With SevenNet-0 (machine-learned potential), we obtain for MgLu$_{2}$Ni$_{9}$ [R3m] a formation energy from the elements of -0.4 eV/atom.